{"compound": "Cu₂Al₂Te₃Se", "space_group": "C2", "system": "substitutional Er impurity at the Cu site", "method": "HSE06", "remark": "further charges may be stable; 4f levels left out", "charge-state transition level (+2/0) referenced to the VBM [eV]": 0.98, "charge-state transition level (+2/0) under the CBM [eV]": 1.06, "charge-state transition level (0/-2) referenced to the VBM [eV]": 1.91, "charge-state transition level (0/-2) under the CBM [eV]": 0.13}
{"compound": "tetragonal K2MgH4", "space_group": "I4/mmm, #139", "system": "V_H, site 4e at 0 0 0.15, in equilibrium with the phases into which the crystal would decompose", "method": "r2SCAN with HSE06 band edges", "defect formation energy at mid-gap [eV]": 0.27}
{"compound": "orthorhombic La3AlO6", "space_group": "Cmc21, #36", "system": "Cl_O, site 4a at 0 0.45 0.69, in the growth that favours it most", "method": "r2SCAN with HSE06 band edges", "remark": "further charges may be stable", "defect formation energy ΔHD,q (q = +1, EF = EV) [eV]": -2.43, "defect formation energy ΔHD,q (q = 0, EF = EV) [eV]": 2.52, "defect formation energy ΔHD,q (q = -1, EF = EV) [eV]": 7.40}
{"compound": "Cd3BeS4", "space_group": "P-43m", "system": "S on Cd's site", "method": "HSE06", "remark": "further charges may be stable", "charge-state transition level (0/-2) referenced to the VBM [eV]": 1.97, "charge-state transition level (0/-2) under the CBM [eV]": 0.78}
{"compound": "monoclinic Ba2Cd(BO3)2(11-2) surface", "space_group": "C2/m, #12", "system": "top layer O, then O and Ba, from the bulk band edges", "method": "r²SCAN", "conduction band minimum below the vacuum level [eV]": 1.14}
{"compound": "orthorhombic SrLaAgSe2S", "space_group": "Cmcm, #63", "system": "N_S", "method": "r2SCAN+rVV10 with HSE06 band edges", "remark": "further charges may be stable", "charge-state transition level (0/-1) referenced to the VBM [eV]": 0.36, "charge-state transition level (0/-1) under the CBM [eV]": 1.95}
{"compound": "kesterite Cu2ZnSnS4", "system": "H_i, in the growth that favours it most", "method": "r2SCAN with HSE06 band edges", "remark": "further charges may be stable", "defect formation energy ΔHD,q (q = +1, EF = EV) [eV]": 0.90, "defect formation energy ΔHD,q (q = -1, EF = EV) [eV]": 3.09}
{"compound": "wurtzite AlN", "system": "B_N", "method": "r2SCAN with HSE06 band edges", "charge-state transition level (-1/-2) referenced to the VBM [eV]": 3.83, "charge-state transition level (-1/-2) under the CBM [eV]": 1.76}
{"compound": "tetragonal Sr2CoSi2O7(110) surface", "space_group": "P-421m, #113", "system": "top layer a half-occupied layer of Co, then 2 O", "method": "r2SCAN+U", "E_surf [J m-2]": 1.24}
{"compound": "cubic Y4Ge3(110) surface", "space_group": "I-43d, #220", "system": "top layer Ge, then YGe and, on the other side, top layer YGe, then 2 Y", "method": "r²SCAN", "mean specific surface energy [J m-2]": 1.45, "mean direction-averaged surface stress (tensile positive) [N/m]": 0.3}
{"compound": "diamond (C)", "system": "(H_i–V_C) defect complex", "method": "HSE06", "remark": "shallow levels aren't counted", "maximum stable defect charge q [e]": 1}
{"compound": "monoclinic AgIn(SO4)2", "space_group": "C2/m, #12", "system": "C_O, site 4i at 0.25 0 0.44", "method": "r2SCAN with HSE06 band edges", "charge-state transition level (+2/+1) referenced to the VBM [eV]": 1.44, "charge-state transition level (+2/+1) under the CBM [eV]": 2.87, "charge-state transition level (+1/0) referenced to the VBM [eV]": 1.52, "charge-state transition level (+1/0) under the CBM [eV]": 2.79, "charge-state transition level (0/-1) referenced to the VBM [eV]": 3.05, "charge-state transition level (0/-1) under the CBM [eV]": 1.26}
{"compound": "cubic Ba2Ru3O9(110) surface", "space_group": "I23, #197", "system": "top layer O, then BaRuO4", "method": "r²SCAN", "vacuum work function [eV]": 4.11}
{"compound": "orthorhombic TbPt2Si(100) surface", "space_group": "Pnma, #62", "system": "top layer Tb, then Si", "method": "r²SCAN", "half the trace of the surface stress tensor (tensile positive) [N/m]": 1.9}
{"compound": "tetragonal BeSiP2", "space_group": "I-42d, #122", "system": "V_Si", "method": "HSE06", "remark": "further charges may be stable", "charge-state transition level (+2/+1) referenced to the VBM [eV]": 0.35, "charge-state transition level (+2/+1) under the CBM [eV]": 1.52, "charge-state transition level (+1/0) referenced to the VBM [eV]": 0.89, "charge-state transition level (+1/0) under the CBM [eV]": 0.99}
{"compound": "orthorhombic BaSi2O2N2", "space_group": "Pbcn, #60", "system": "V_O", "method": "r2SCAN with HSE06 band edges", "remark": "further charges may be stable", "ZPL of the conduction-band-to-defect transition (initial charge state +2) [eV]": 2.38, "E_rel (e⁻ capture at q = +2) [eV]": 1.95, "avg. phonon energy (e⁻ capture at q = +2) [meV]": 53, "lower-bound Huang-Rhys factor for capture of an electron by the defect with charge +2": 37.1, "classical electron capture barrier for charge state +2 [eV]": 0.02}